First-principles data

1. monoclinic Pt3Si (platinum silicide) [P21/m]: r²SCAN volume-normalised absorption cross-section of a small spherical particle in water over 400–700 nm 17 μm²/μm³, volume-normalised absorption cross-section of a small spherical particle in water over 700–1350 nm 5.0 μm²/μm³
2. monoclinic K2BaV3F12 (potassium barium vanadium fluoride) [C2/m]: r²SCAN+U volume 16.1 Å^3/atom
3. triclinic Cu2PuCl8 (copper plutonium chloride) [P-1]: r²SCAN+U+rVV10 magnetic moment at the Cu site -0.57 μB, magnetic moment at the Pu site 3.80 μB
4. rhombohedral intermetallic Sc4Ir2Pd [R-3m]: r²SCAN (remark: metallic, and in good metals electrons carry most of the heat) B/G 2.55, longitudinal wave velocity 4.81 km/s, transverse sound velocity 2.44 km/s, mean sound velocity vm 2.73 km/s, θ_Debye 306 K, glass limit of κ_lat 0.76 W/m·K